First-principles data

formula; symmetry; case; theory; remark; formation energy [eV]
Zn3SeTe2; No. 156; neutral Te antisite on the Se site (site 2 of 2), 36-atom cell, from the pure elements; PET-OMat-S (machine-learned potential); -; 0.36
Al2AsPO8; No. 16; neutral interstitial O, 24-atom cell, from the pure elements; SevenNet-l3i5+D3(BJ) (machine-learned potential); -; 1.05
Mo2SBr2; Cmcm; neutral O interstitial, 30-atom cell, from the pure elements; rVV10; -; 0.44
thiospinel ZnCo2S4; -; neutral Co vacancy, 28-atom cell, from the pure elements; GGA-PBE; -; 3.25
CdZn2S3 (cadmium zinc sulfide); No. 156; neutral Cd vacancy (site 1 of 2), 36-atom cell, from the pure elements; WC; doubtful: it includes the strain energy of another functional's geometry; 3.90
Ta3B4; Immm; neutral B vacancy (9-fold site), 35-atom cell, B-rich; GGA-PBEsol; -; 1.73
Ge2Si3; No. 2; neutral Cu interstitial defect, 30-atom cell, Ge-rich; RPBE; doubtful: it includes the strain energy of another functional's geometry; 1.83
Ge3Si5; No. 160; neutral Ge vacancy (site 1 of 3), 32-atom cell, Si-rich; GGA-PBE; doubtful; 3.25